DFT results

Sn4TiS5Se5, neutral missing Se atom (site 4 of 5) in a sheet, 30-atom supercell; DFT (LDA); EA 5.75 eV
Ba5Se4Te (Immm), (100) surface, 9.4 Å film; hybrid DFT (HSE06); EA 1.83 eV
monoclinic Pb2O3 (001) surface (P21/c), film thickness 3.6 Å; HISS; EA 4.10 eV
orthorhombic Pb2SrF6 (110) surface (Immm), film thickness 10.1 Å; DFT (r2SCAN); EA 1.93 eV
RbBr2Cl (Cm), (010) surface, 12.8 Å film; mTASK; EA 3.77 eV
Rb2PdI6 (Fm-3m), (111) surface, 6.4 Å film; DFT (PBEsol); EA 5.07 eV
trigonal Sn2TeS6 (P-31m), atomically thin sheet, 4-layer slab; r2SCAN+D3(BJ) (remark: doubtful: the cell may not be fully relaxed); EA 5.05 eV
HgSe (Pnma), sheet, 3 layers; HSE06+D3; EA 4.40 eV
InAl3PAs3 (R3m), (11-20) surface, 10.1 Å film; DFT (r2SCAN); EA 4.32 eV
trigonal LuLiSTe (11-20) surface (P3m1), film thickness 12.2 Å; hybrid DFT (HSE06); EA 2.78 eV
Zn2SeTe (I-42d), (110) surface, 6.2 Å film; r2SCAN+rVV10; EA 3.61 eV
monoclinic RuCs4O4 (010) surface (C2/m), film thickness 6.6 Å; DFT (PBEsol); EA 0.84 eV
TlGaO2 (Ima2), (010) surface, 12.0 Å film; DFT (PBEsol); EA 2.93 eV
monoclinic ZnHgBe2S4 (010) surface (Cm), film thickness 7.3 Å; DFT (PBEsol); EA 3.81 eV
orthorhombic AlOCl (Pca21), atomically thin sheet, 1-layer slab; HSE06+D3; EA 3.23 eV
orthorhombic Ga5NAs4 (100) surface (Imm2), film thickness 5.8 Å; DFT (PBEsol); EA 4.67 eV